Crystal	System	Theory	R_Ru–N (reacting bond in reactant 1) [angstrom]	Mayer bond index for the Ru-N bond that reacts in the first reactant	Hirshfeld atomic charge on ruthenium in reactant 1 [e]	Reacting H-N bond distance in reactant 2 [angstrom]	Mayer bond order of the second reactant's reacting hydrogen–nitrogen bond
gas-phase protolysis Ru(Me-amd)2(CO)2 + (CH3)3CNH2 → Ru((CH3)3CNH)(Me-amd)(CO)2 + HMe-amd	HMe-amd: N,N'-dimethylacetamidine, Me-amd: N,N'-dimethylacetamidinate	ωB97X-D3(BJ)	2.09	1.02	0.42	1.02	0.99